According to DFT-r2SCAN, rhombohedral GaAl$_{3}$PSb$_{3}$ in R3m has an atomic volume of 27.2 Å³ per atom.
According to PBEsol+D3(BJ), orthorhombic InGaAsSb in Pmmn (remark: doubtful: it includes the strain energy of another functional's geometry) has an enthalpy of formation of -0.02 eV atom⁻¹.